{"formula": "P", "case": "2D slab", "xc": "PBEsol", "EA [eV]": 4.31}
{"formula": "zinc-blende CdTe", "sg": "#216", "case": "chlorine incorporated on the tellurium sublattice, 1 in 16", "xc": "LDA", "energy of substitution [eV]": -0.08}
{"formula": "HfTiSi4", "sg": "Amm2", "case": "(010) surface, 7.2 Å film", "xc": "PET-OMat-S (machine-learned potential)", "surface energy γ [J m⁻²]": 1.85}
{"formula": "Zn2PI", "sg": "#160", "case": "2D slab, 2 layers", "xc": "SevenNet-0+D3(BJ) (machine-learned potential)", "cleaving energy [J m⁻²]": 0.30}
{"formula": "TiVO4", "sg": "#113", "case": "(100) surface, 4.6 Å film", "xc": "PBE", "surface energy γ [J m⁻²]": 0.60}
{"formula": "YLu3Ni4Sb4", "sg": "#215", "xc": "PBEsol", "GH [GPa]": 66.67, "Hill-averaged Young's modulus [GPa]": 165.3, "highest zone-center phonon frequency of the computed cell [cm^-1]": 219.2, "ΔE_mix vs. F-43m LuNiSb and F-43m YNiSb [meV per atom]": 1.947, "Poisson's ratio (Hill)": 0.240, "polycrystalline longitudinal sound velocity [km s⁻¹]": 4.578}
{"formula": "BiSbSeTe2", "sg": "#8", "case": "neutral missing antimony atom (site 1 of 2), 30-atom cell, from the pure elements", "xc": "r2SCAN+D3(BJ)", "formation energy [eV]": 1.80}
{"formula": "Ba2CaNBi", "sg": "#123", "xc": "PBE+D4", "enthalpy of formation [eV per atom]": -0.82}